Computed values

| Compound | Space group | Functional | Calculated smallest direct gap [eV] |
|---|---|---|---|
| Li2SrSiO4 | I-42m | HSE06 | 7.40 |